Relaxed structures from a DFT study of NH2 adsorbed on Al/Co-terminated CoAl(110) precovered with 6.6 Al(CH3) per nm²

They can include metastable forms and reference structures, such as a clean host or a free molecule. Learned potentials proposed many of the starting structures, and made any amorphous part.

A slab (Al38C6Co32H20N), relaxed in rev-vdW-DF2 with the first 32 atoms held:
97
Lattice="9.8332 0 0 -3.2777 9.2708 0 0 0 25" pbc="T T F"
Al 0 0 6
Co 2.458 0 6
Al 4.917 0 6
Co 7.375 0 6
Co -0.819 2.318 6
Al 1.639 2.318 6
Co 4.097 2.318 6
Al 6.555 2.318 6
Al -1.639 4.635 6
Co 0.819 4.635 6
Al 3.278 4.635 6
Co 5.736 4.635 6
Co -2.458 6.953 6
Al 0 6.953 6
Co 2.458 6.953 6
Al 4.917 6.953 6
Co 0.819 1.159 8.007
Al 3.278 1.159 8.007
Co 5.736 1.159 8.007
Al 8.194 1.159 8.007
Al 0 3.477 8.007
Co 2.458 3.477 8.007
Al 4.917 3.477 8.007
Co 7.375 3.477 8.007
Co -0.819 5.794 8.007
Al 1.639 5.794 8.007
Co 4.097 5.794 8.007
Al 6.555 5.794 8.007
Al -1.639 8.112 8.007
Co 0.819 8.112 8.007
Al 3.278 8.112 8.007
Co 5.736 8.112 8.007
Co -0.819 2.339 9.992
Al 1.644 2.32 9.995
Co 4.112 2.307 10.011
Al 6.57 2.31 10.011
Co 0.809 4.639 10.016
Al 3.268 4.613 9.982
Co 5.745 4.613 9.987
Al 8.189 4.649 10.016
Co -2.45 6.965 10.031
Al 0 6.963 10.031
Co 2.463 6.972 10.031
Al 4.915 6.966 10.022
Co -0.808 9.255 10.011
Al 1.649 9.261 10.028
Co 4.071 9.263 10.041
Al 6.549 9.256 10.018
Co 4.07 5.69 11.911
Al 8.289 1.149 11.956
Co 0.846 1.196 11.95
Al 3.268 1.163 11.965
Al 4.941 3.445 12.008
Al -0.009 3.493 12.023
Al 1.664 5.781 11.972
Al 6.483 5.791 11.98
Co 5.747 8.043 12.043
Co 5.777 1.149 12.084
Co 2.452 3.457 12.09
Co 7.389 3.49 12.083
Co -0.831 5.821 12.105
Co 0.841 8.118 12.113
Al -1.675 8.169 12.119
Al 3.319 8.048 12.272
N 4.627 8.112 13.73
Al 1.509 2.183 13.913
Al 6.753 2.209 13.944
Al 3.372 4.684 13.891
Al 4.776 0.142 13.972
Al 7.994 4.795 13.964
Al 0.169 6.85 13.972
H 4.811 7.265 14.273
H 4.83 8.922 14.322
C 7.253 1.894 15.843
C 3.698 4.751 15.839
C 7.456 5.21 15.828
C 4.335 0.458 15.882
C 1.211 2.176 15.865
C 0.619 6.508 15.875
H 6.462 4.799 16.05
H 7.403 6.304 15.961
H 3.327 0.089 16.122
H 7.25 0.821 16.094
H 4.368 1.531 16.125
H 8.261 2.282 16.05
H 4.378 3.932 16.129
H 0.586 5.431 16.1
H 4.173 5.696 16.149
H 1.629 6.872 16.117
H 0.701 1.252 16.18
H 0.565 3.025 16.15
H 2.14 2.268 16.445
H 2.777 4.63 16.426
H 6.563 2.387 16.544
H -1.681 4.819 16.585
H -0.085 7.006 16.559
H 1.763 9.22 16.555

A slab (Al38C6Co32H20N), relaxed in rev-vdW-DF2 with the first 32 atoms held:
97
Lattice="9.8332 0 0 -3.2777 9.2708 0 0 0 25" pbc="T T F"
Al 0 0 6
Co 2.458 0 6
Al 4.917 0 6
Co 7.375 0 6
Co -0.819 2.318 6
Al 1.639 2.318 6
Co 4.097 2.318 6
Al 6.555 2.318 6
Al -1.639 4.635 6
Co 0.819 4.635 6
Al 3.278 4.635 6
Co 5.736 4.635 6
Co -2.458 6.953 6
Al 0 6.953 6
Co 2.458 6.953 6
Al 4.917 6.953 6
Co 0.819 1.159 8.007
Al 3.278 1.159 8.007
Co 5.736 1.159 8.007
Al 8.194 1.159 8.007
Al 0 3.477 8.007
Co 2.458 3.477 8.007
Al 4.917 3.477 8.007
Co 7.375 3.477 8.007
Co -0.819 5.794 8.007
Al 1.639 5.794 8.007
Co 4.097 5.794 8.007
Al 6.555 5.794 8.007
Al -1.639 8.112 8.007
Co 0.819 8.112 8.007
Al 3.278 8.112 8.007
Co 5.736 8.112 8.007
Co 2.453 0 10.024
Al 4.934 0.017 9.981
Co 7.398 0 10.008
Co -0.808 2.303 10.008
Al 1.627 2.316 10.032
Co 4.082 2.315 10.013
Al 6.558 2.309 9.995
Co 0.82 4.637 10.036
Al 3.265 4.636 10.02
Co 5.723 4.637 9.992
Al -1.632 4.651 10.019
Al -0.003 6.945 10.02
Co 2.476 6.939 9.993
Al 4.927 6.944 10.012
Co 7.366 6.969 10.04
Al -3.263 9.263 10.029
Al 3.285 8.123 11.948
Co 0.908 8.172 11.909
Al 8.22 1.141 12.024
Al 3.267 1.163 12.026
Co 7.351 3.433 11.95
Al -0.087 3.51 12.026
Al 4.933 3.453 11.96
Al 6.566 5.714 12.022
Co -0.752 5.816 12.044
Co 0.822 1.134 12.123
Co 5.754 1.168 12.091
Co 2.434 3.483 12.107
Al 1.643 5.848 12.089
Co 4.097 5.775 12.082
Al -1.544 8.078 12.114
Co 5.747 8.08 12.087
N -1.248 6.906 13.686
Al 6.692 2.445 13.915
Al 4.742 7.061 13.949
Al 1.568 9.198 13.89
Al 1.438 2.442 13.981
Al 3.446 4.505 13.963
Al -3.095 9.097 13.999
H -1.954 6.446 14.271
H -0.41 7.052 14.255
C 4.187 7.389 15.831
C 1.141 9.163 15.821
C 7.017 2.426 15.862
C 0.962 2.866 15.859
C 3.948 4.168 15.855
C -2.748 8.86 15.941
H 3.702 0.701 16.046
H 0.932 3.96 15.995
H 3.166 7.023 16.018
H 7.686 1.586 16.117
H -0.035 2.474 16.101
H 3.927 3.091 16.081
H 4.961 4.538 16.075
H 0.666 8.216 16.128
H 4.208 8.465 16.061
H 7.516 3.354 16.185
H 7.046 7.795 16.22
H -1.743 9.23 16.192
H 5.298 0.048 16.461
H 6.101 2.305 16.456
H 9.646 0.121 16.584
H 1.667 2.46 16.599
H 3.257 4.662 16.554
H 4.851 6.891 16.553

A slab (Al38C6Co32H18), relaxed in rev-vdW-DF2 with the first 32 atoms held:
94
Lattice="9.8332 0 0 -3.2777 9.2708 0 0 0 25" pbc="T T F"
Al 0 0 6
Co 2.458 0 6
Al 4.917 0 6
Co 7.375 0 6
Co -0.819 2.318 6
Al 1.639 2.318 6
Co 4.097 2.318 6
Al 6.555 2.318 6
Al -1.639 4.635 6
Co 0.819 4.635 6
Al 3.278 4.635 6
Co 5.736 4.635 6
Co -2.458 6.953 6
Al 0 6.953 6
Co 2.458 6.953 6
Al 4.917 6.953 6
Co 0.819 1.159 8.007
Al 3.278 1.159 8.007
Co 5.736 1.159 8.007
Al 8.194 1.159 8.007
Al 0 3.477 8.007
Co 2.458 3.477 8.007
Al 4.917 3.477 8.007
Co 7.375 3.477 8.007
Co -0.819 5.794 8.007
Al 1.639 5.794 8.007
Co 4.097 5.794 8.007
Al 6.555 5.794 8.007
Al -1.639 8.112 8.007
Co 0.819 8.112 8.007
Al 3.278 8.112 8.007
Co 5.736 8.112 8.007
Co 7.352 0.007 10.015
Al 1.643 2.325 10.006
Co 4.11 2.315 10.015
Al 6.567 2.31 10.027
Co 9.007 2.333 10.006
Co 0.806 4.637 10.014
Al 3.274 4.628 10.006
Co 5.743 4.62 10.006
Al 8.183 4.642 10.027
Co -2.436 6.946 10.014
Al -0.009 6.96 10.028
Co 2.447 6.966 10.01
Al 4.918 6.962 10.001
Co -0.808 9.257 10.01
Al 1.648 9.264 10.028
Al 6.554 9.261 10.001
Co 5.736 8.112 11.934
Al 8.283 1.115 12.022
Co 0.84 1.189 11.958
Al 3.263 1.169 11.968
Al -0.017 3.489 12.024
Al 4.933 3.463 12.023
Al 1.655 5.783 11.968
Co 4.077 5.763 11.96
Al 6.466 5.838 12.02
Co 5.765 1.138 12.111
Co 2.458 3.475 12.111
Co 7.375 3.476 12.106
Co -0.848 5.815 12.11
Co 0.82 8.111 12.102
Al 3.328 8.055 12.123
Al -1.689 8.168 12.124
Al 1.509 2.192 13.922
Al 3.406 4.755 13.923
Al 4.762 0.111 13.973
Al 6.757 2.179 13.981
Al 7.99 4.776 13.98
Al 0.158 6.838 13.973
C 4.285 0.445 15.871
C 7.242 1.826 15.87
C 1.184 2.186 15.867
C 3.729 4.738 15.868
C 7.501 5.143 15.865
C 0.641 6.493 15.866
H 7.334 0.739 16.029
H 7.412 6.231 16.016
H 3.281 0.061 16.108
H 4.295 1.522 16.093
H 8.212 2.28 16.115
H 0.525 3.027 16.14
H 4.396 3.898 16.127
H 6.528 4.694 16.11
H 0.627 5.414 16.083
H 1.647 6.871 16.102
H 0.676 1.256 16.169
H 4.226 5.667 16.188
H 2.103 2.287 16.461
H 2.81 4.617 16.459
H 6.506 2.209 16.591
H -1.6 4.763 16.592
H -0.064 6.973 16.561
H 1.717 9.233 16.559
